Simulation summary

ωB97M-V//ωB97X-D3(BJ) run on O-transfer channel of the gas-phase MoO2I2 + CO reaction leading to MoOI2 + CO2 (remark: this method missed its lab check on transition metals' reaction enthalpies) finished: reaction enthalpy at 298 K = 20.2 kJ/mol, Gibbs energy of reaction at 100 °C and 1 bar = 15.2 kJ/mol, Gibbs energy of reaction at 200 °C and 1 bar = 14.2 kJ/mol, Gibbs energy of reaction at 300 °C and 1 bar = 13.5 kJ/mol, Gibbs energy of reaction at 400 °C and 1 bar = 12.8 kJ/mol
HSE06+rVV10 on r²SCAN+rVV10 geometries run on lone platinum atom on a free-standing one-layer 1H-MoTe2 membrane with one missing Te atom in the top face (remark: the same calculation in r2SCAN+rVV10 missed its lab check) finished: binding energy (at its deepest site, against the free atom, positive if bound) = 6.12 eV, energy relative to the free atom (at the transition state for passing through) = -2.75 eV, energy relative to an adatom on the pristine sheet (at its deepest site) = -2.62 eV, energy relative to an adatom on the pristine sheet (at the transition state for passing through) = 0.75 eV